Simulation summary

formula, symmetry, case, method, result
TiRuFeGe, F-43m, -, GGA-PBEsol, frequency of the lowest Γ-point optical mode (negative values denote imaginary frequencies) 225.9 cm^-1; optical absorption threshold at 10 per micron 0.944 eV; reflectance at 589 nm 55.07 %; 589 nm extinction coefficient 2.783; optical constant n at 193 nm 1.654
C4H10Cl2N6O4Zn, P21/c, at 8 GPa, GGA-PBEsol, frequency of the lowest Γ-point optical mode (negative values denote imaginary frequencies) 61.33 cm^-1; average ε∞ 3.328; orientationally averaged refractive index in the long-wavelength limit 1.824
RuNaS₂, P3̄m1, -, PET-OMat-S (machine-learned potential), frequency of the lowest Γ-point optical mode (negative values denote imaginary frequencies) 117.6 cm^-1
TlSeS, P2₁/c, -, PET-MAD-S 1.6 (machine-learned potential), frequency of the lowest Γ-point optical mode (negative values denote imaginary frequencies) 29.44 cm^-1